Computed values

a free-standing (-111) film of 5 cation layers cut from monoclinic (P21/c) HfO2, with 6 H2O taken up on each face per 44 Å² cell / LDA on r2SCAN+rVV10 geometries (remark: not checked against measurements) / ΔE vs. bulk m-phase (P21/c) and free H2O at 0 K -450.5 meV per cation
a free-standing (001) film of 6 cation layers cut from monoclinic (P21/c) ZrO2, with 1 H2O taken up on each face per 27 Å² cell / LDA on r2SCAN+rVV10 geometries (remark: not checked against measurements) / ΔE vs. bulk m-phase (P21/c) and free H2O at 0 K 99.6 meV per cation
substrate-free Hf0.5Zr0.5O2 film 8 cation layers thick, cut parallel to the (001) plane of the monoclinic P21/c crystal, alternating planes of hafnium and zirconium, uptake of 2 H2O per 27 Å² cell on each face / HSE06 on r2SCAN+rVV10 geometries (remark: not checked against measurements) / ΔE vs. bulk m-phase (P21/c) and free H2O at 0 K 5.0 meV per cation / energy of the parent bulk crystal relative to the bulk monoclinic (P21/c) phase 0.1 meV per cation